Calculated properties

According to r2SCAN, the point defect Ag_{Sn} in rutile tin(IV) oxide (total spin moment of 2 μB in the -1 charge state and 1 μB in the -2 charge state) (remark: one charge would lose its carrier to a band; such values missed their lab check) has a relaxation energy (charge -1, from the geometry of charge -2) of 0.75 eV, a Huang Rhys factor (charge -1, from the geometry of charge -2) of 13, an effective phonon energy (charge -1, along the -1/-2 configuration coordinate) of 48 meV, an effective phonon energy (charge -2, along the -1/-2 configuration coordinate) of 46 meV and an emission width at 0 K (hole capture at charge -2) of 0.48 eV.

According to r2SCAN, Sb on Cd's site in zinc-blende CdTe [F-43m] (net spin 0 μB at charge +1 and 1 μB at charge 0) (remark: such values missed their lab check) has a relaxation energy (charge +1, from the geometry of charge 0) of 0.71 eV.